Computed values

## Ag2In (Cmcm)
DFT-LDA results
remark: doubtful: it includes the strain energy of another functional's geometry
heat of formation: -0.04 eV/atom

## ZrTiSi (P4/nmm), 1 + 1 superlattice
DFT-LDA results
heat of formation: -0.51 eV/atom

## Ga2S2Te (No. 109)
DFT-LDA results
heat of formation: -0.61 eV/atom

## CuCaBaLiO4 (No. 47), superlattice period 1 + 1
r²SCAN results
heat of formation: -2.12 eV/atom

## TiCu2 intermetallic (No. 191)
RPA@r2SCAN results
heat of formation: -0.07 eV/atom

## NiAs-type ScTe
optPBE-vdW results
heat of formation: -1.19 eV/atom

## Ti4CrMoCo2 intermetallic (No. 51), superlattice period 2 + 2
MACE-MPA-0 (machine-learned potential) results
heat of formation: -0.24 eV/atom

## Rh2AlIn (Fm-3m), 1 + 1 superlattice
GGA-PBEsol results
heat of formation: -0.67 eV/atom

## ZrMnCoPb intermetallic (No. 216)
TM results
remark: not the ground state; doubtful: it includes the strain energy of another functional's geometry
heat of formation: 0.06 eV/atom

## FeNiPd3Au intermetallic (No. 47), superlattice period 1 + 1
GAM results
remark: doubtful: it includes the strain energy of another functional's geometry
heat of formation: 0.00 eV/atom

## RuWO4 (ruthenium tungsten oxide) (No. 65), superlattice period 1 + 1
RPA@r2SCAN results
heat of formation: -1.57 eV/atom

## Ca4CdSn2 (R-3m)
MACE-MPA-0 (machine-learned potential) results
heat of formation: -0.57 eV/atom

## TmPdSb (thulium palladium antimonide) (No. 216)
MACE-MPA-0 (machine-learned potential) results
heat of formation: -1.11 eV/atom

## GaAuCu2Se2S2 (No. 42), superlattice period 1 + 1
MACE-MPA-0 (machine-learned potential) results
heat of formation: -0.27 eV/atom

## Ba3STeSe (P2/m), 1 + 1 superlattice
PET-OMAD-S (machine-learned potential) results
heat of formation: -1.94 eV/atom

## AuAg2S2 (I4/mmm)
r²SCAN results
heat of formation: -0.11 eV/atom